First-principles data

Compound; System; Theory; Remark; ¹⁷O C_Q [MHz]; Quadrupolar asymmetry
low-density amorphous structure of InGaZnO4 at 5.53 grams per cubic centimetre; "O atom (bonded to 1 In and 3 Zn; 2.79 Å from the defect) at an O vacancy holding one H (charge +1; as H on metal; the missing O was bonded to 3 Ga and 1 Zn; nearest metals Ga at 2.1 Å, Zn at 2.2 Å, Ga at 2.4 Å, Ga at 2.5 Å and Ga at 3.1 Å)"; r²SCAN; "such values missed their lab check; a learned potential made the glass; the structure isn't a minimum in HSE06"; -2.09; 0.32